First-principles data

When the (110) facet of BeZnO$_{2}$ (space group No. 122) (9.1 Å film) is calculated with PBE, the ionization energy is 6.3 eV.
We ran PBE+D3(BJ) on a neutral sulfur-on-molybdenum antisite defect (S$_\text{Mo}$) in NbMoS$_{2}$Se$_{2}$ (space group No. 156) (24-atom cell) (remark: doubtful) and found that its electronic density of states near the Fermi level (within about 0.4 eV) is 0.572 states/eV per atom.
We ran vdW-DF2 on TiFeS$_{2}$ (space group No. 164) (remark: doubtful) and found that its calculated bandgap is 0.0 eV.
When P substituting for Sn (next to 4 Sn) in SiSn (space group P3m1) (1 in 12) is calculated with PBEsol, the electronic density of states near the Fermi level (within about 0.4 eV) is 0.205 states/eV per atom.
We ran PBEsol on the (001) facet of IrPtSi$_{2}$ (space group No. 11) (12.1 Å film) and found that its mean NN distance is 2.392 angstrom, its film thickness t from the outermost nuclear positions is 10.64 angstrom and its minimum distance between any two atoms is 2.374 angstrom.
When a two-dimensional structure of WTe$_{2}$ is calculated with HSE06, the conduction band minimum below the vacuum level is 3.5 eV.
When the (100) facet of NbTiO$_{4}$ (space group No. 65) (10.0 Å film) is calculated with PBEsol (remark: doubtful: it includes the strain energy of another functional's geometry), the surface energy per unit area is 1.0 J/m².
When the (110) facet of HP3-SiS$_{2}$ (9.5 Å film) is calculated with PBEsol, the surface energy per unit area is 0.7 J/m².